Calculated properties

Calculations on gaseous Ga2(NEt2)2(tBu)2Cl2 in the saturated vapor over solid Ga2(NEt2)2(tBu)2Cl2 (molecular crystal, space group P-1, 1 formula unit per primitive cell) with PBE0-D4//rev-vdW-DF2 (remark: the same calculation in rev-vdW-DF2 missed its lab check on differences between like compounds; melting and decomposition are ignored; this method overstates metal-organics' vapor pressures, on average over tenfold; a very soft mode may overstate the entropy and pressure) yield a mole fraction x at the 1 Torr vapor-pressure temperature of 1.
Calculations on the gas-phase ion-pair formation e⁻ + SiH(NMe2)2 → SiH(NMe2)⁺ + NMe2⁻ + e⁻ with r²SCAN-D4//ωB97X-D3(BJ) (remark: not checked against measurements) yield a thermochemical threshold Eth(0 K) of 9.65 eV.
Calculations on the gas-phase dissociation RuCpCl(CO)2⁻ → RuCpCl(CO)⁻ + CO with ωB97M-V//ωB97X-D3(BJ) (remark: not checked against measurements) yield a ΔE of dissociation at 0 K of 0.77 eV.
Calculations on wurtzite Al0.67Sc0.33N with 16.7% La on the cation sublattice (film orientation (0001), biaxial strain +1%, one Al24Sc16La8N48 SQS, switching path: uniform, via layered hexagonal) with r²SCAN (remark: not checked against measurements) yield a barrier height for polarization switching of 219.6 meV per formula unit, a total energy change on polarization reversal with the dopant configuration frozen of 5.4 meV per formula unit and a spontaneous polarisation along c, taken as half the switched charge of 89.8 μC/cm².
Calculations on the reaction Si-O + HBr → Si-Br + H-O of one molecule with one Si-O bond in Si32P4O74 model of phosphosilicate glass with one phosphorus atom per eight silicon atoms (breaking one 1.63 Å bond, chosen for its low saddle-point energy, between an attacked Si with 4 O ligands and a leaving O linking 2 Si at an angle of 126°) with transition-state theory on r²SCAN+rVV10 (remark: not checked against measurements; the glass is a bond-switching model; rough, as the saddle's unstable mode wasn't resolved; the attacked bond doesn't fully break; no tunnelling or back reaction) yield a base-10 logarithm of the ZPE-inclusive rate prefactor in s⁻¹ at 25 °C of 11.8, a log10 rate coefficient (s⁻¹, molecule already at the bond, 400 °C) of 3.9, a log10 of the reaction rate per bond in s⁻¹ at 400 °C, in equilibrium with the gas at 1 bar of -0.9, a base-10 logarithm of the ZPE-inclusive rate prefactor in s⁻¹ at 400 °C of 12.0, a log10 rate coefficient (s⁻¹, molecule already at the bond, 900 °C) of 7.4 and a log10 of the reaction rate per bond in s⁻¹ at 900 °C, in equilibrium with the gas at 1 bar of 1.7.
With LAK, we obtain for LiSr2Ge3 (space group Pnnm, orthorhombic) (r2SCAN-relaxed structure, c < a < b) a G/A (ballistic) across (001) of 0.264 ×10¹⁵ S/m², a G/A (ballistic) across (100) of 0.107 ×10¹⁵ S/m², a G/A (ballistic) across (010) of 0.0264 ×10¹⁵ S/m², a G/A (ballistic) across (110) of 0.0798 ×10¹⁵ S/m², a G/A (ballistic) across (101) of 0.249 ×10¹⁵ S/m² and a G/A (ballistic) across (011) of 0.246 ×10¹⁵ S/m².
Calculations on wurtzite ZnO with 25% Ca on the cation sublattice ((0001) layer biaxially strained by +1%, one Zn36Ca12O48 quasirandom cell, no configurational averaging) with r²SCAN+rVV10 yield a cell volume divided by the number of cation sites of 25.72 Å^3, an axial ratio of 1.505, an average internal structural parameter u of 0.4017 and an average in-plane normal stress, (σ1 + σ2)/2, tension positive of 1.4 GPa.
With LDA on r²SCAN+rVV10 geometries, we obtain for a T-phase (P42/nmc) ZrO2 (110) film with 6 layers of metal ions and vacuum on both sides (NH3 adsorbed on both surfaces at 2 per 26 Å² each, indexed to lattice parameters 3.6, 3.6 and 5.2 Å) (remark: not checked against measurements) an energy of the uncleaved crystal above the bulk monoclinic phase (space group P21/c) of 54.7 meV per cation.